Compound, Space group, System, Functional, Remark, Enthalpy of formation [eV per atom], experimental value
Re5Sc, C2/m, -, DFT-PBEsol, -, 0.08, -
S8Sn2TiW, C2/m, -, WC, doubtful: it includes the strain energy of another functional's geometry, -0.71, -
Cd2Zn2S3Se, R3m, -, DFT (r2SCAN), -, -0.83, -
NiAg2In3, P3m1, -, optPBE-vdW, -, 0.13, -
C8H10N2Se6, P1, -, MS1, doubtful: it includes the strain energy of another functional's geometry, 0.16, -
CdSnTe4Zn2, C2/m, -, DFT-PBEsol, -, -0.23, -
2H-zinc(II) selenide, -, -, DFT-PBEsol, -, -0.67, ZnSe (F-43m): formation enthalpy = -163 kJ/mol (298 K)
Cd5Pb2S6Se, R3m, -, PET-OMat-S+D3(BJ) (machine-learned potential), -, -0.56, -
S3Se3TaV2, Cm, -, rev-vdW-DF2, -, -0.92, -
Co4FeMn5, P4/mmm, -, DFT (r2SCAN), doubtful, -0.08, -
Au4Ni3, I4/mmm, magnetic ordering: ferromagnetic, DFT-PBEsol, -, 0.06, -
AsIn3S3, Cm, -, MACE-MPA-0 (machine-learned potential), -, -0.44, -